1. Y6Bi3TeSe2 (C2/m), (010) surface, 6.4 Å film: HSE06 theoretical band gap 0.00 eV
2. NbSiSe (P4/nmm), 2D sheet, 3L: HSE06+D3(BJ) theoretical band gap 0.00 eV
3. YGa₃Al₂ (P3̄m1): r2SCAN theoretical band gap 0.00 eV
4. LaNiGa3 (I-4m2), (100) surface, 4.2 Å film: HISS+SOC theoretical band gap 0.00 eV
5. Mg₂Hg₂SeTe₃ (Pm): PBEsol theoretical band gap 0.67 eV
6. Nb₂Co₃Al (P6₃/mmc), (101̄0) facet, d_slab = 12.6 Å: HSE06 theoretical band gap 0.00 eV
7. MgY2Sc, (110) film, about 7 Å thick, with Ag for the outermost Mg: PBEsol theoretical band gap 0.00 eV
8. ZnSe (Pmmn), (010) facet, d_slab = 12.3 Å: HSE12s theoretical band gap 2.83 eV; vs measured: bulk ZnSe (F-43m): band gap = 2.58 eV (298 K, direct)
9. Ag₄Al₅ (P1̄): r²SCAN+SOC theoretical band gap 0.00 eV
10. Hf₂ZrC₃ (I4/mmm), (100) facet, d_slab = 9.8 Å: HSE06 theoretical band gap 0.00 eV
11. Rh₂MoO₆ (P4₂/mnm), (001) facet, d_slab = 9.0 Å: HISS (remark: doubtful) theoretical band gap 1.16 eV
12. CdHg₂ZnS₄ (P3m1), (112̄0) facet, d_slab = 10.1 Å: HSEsol theoretical band gap 1.94 eV